Within r²SCAN+rVV10, Tl2Pb2ZrTe5 (P41) is found to have a net magnetic moment of 0.00 μB per atom.
Within r²SCAN+rVV10, the (112̄0) surface of Cu₂Be₁₃Te₁₄ (R3m) is found to have an ionization potential of 4.37 eV.